DFT results

With HSE06, we obtain for tetragonal Cd2SeTe(110) [I-42d] (6.7 Å film) a mean nearest-neighbor separation of 2.653 Å, a slab thickness d between the centres of the outermost atoms of 5.050 Å and a min. internuclear distance of 2.586 Å. With r2SCAN+D3(BJ), we obtain for a two-dimensional structure of trigonal YSiTe3 [P-31m] (1 layer) a computed smallest valence-to-conduction band gap at the same k-point of 1.453 eV. With HSE06, we obtain for orthorhombic SrAg2InGa(010) [Imm2] (8.9 Å film) (remark: doubtful) a density of states within about 0.2 eV of the Fermi energy of 0.306 states/eV per atom. Calculations on pyrite-type PdN2(001) (12.1 Å film) with HSE06 (remark: doubtful: it includes the strain energy of another functional's geometry) yield a surface energy of -2.7 J m⁻². With optB88-vdW, we obtain for tetragonal ScHfIr2 [I4/mmm] a density of states within about 0.2 eV of the Fermi energy of 0.504 states/eV per atom and a ⟨vF⟩ of 5.267 10⁵ m/s. With HSE06, we obtain for tetragonal Ta5Mo2(001) [I4/mmm] (11.4 Å film) a WF of 4.2 eV. With B3LYP, we obtain for CaCu3Si3GeO12 [R-3] an isotropic shear modulus μ (Hill approximation) of 164.0 GPa, a modulus of elasticity (Hill average) of 403.5 GPa, a maximum spin magnetic moment on a single atom of 0.726 μ_B, an alloy formation enthalpy from the Im-3 parent compounds CaCu3Ge4O12 and CaCu3Si4O12 of 6.256 meV/atom, a ν (Hill average) of 0.230 and a longitudinal wave velocity of the polycrystalline aggregate of 9.247 km/s. With PBEsol0, we obtain for tetragonal Mg3Sn5O8 [P4mm] a computed largest energy gap near the Fermi level of 2.343 eV and a computed energy separation between the highest filled and lowest empty states of 2.343 eV. Calculations on a (001)-oriented film of TiCo (about 8 Å thick, with Ni for the outermost Co) with GGA-PBEsol yield a mean nearest-neighbor separation of 2.422 Å, a thickness between the outermost atoms of 6.207 Å and a nearest-neighbour distance from a substitution site to the rest of the slab of 2.397 Å. Calculations on monoclinic BiGaSe3 [P21/m] with LDA yield a computed band gap of 0.3 eV. Calculations on a Mg dopant on a Co site (Mg(Co)) in cubic MnCo2Sn [Fm-3m] (1 in 16) with r²SCAN yield a lattice parameter a of 6.012 Å, a mean distance between the dopant and its 8 nearest neighbours of 2.717 Å and a change in average atomic volume of 3.139 %. Calculations on Ba4CuPt7 [C2221] (middle pair) with GAM (remark: doubtful: it includes the strain energy of another functional's geometry) yield a pairwise interaction energy ΔE_int (positive = repulsive) of -0.001 eV.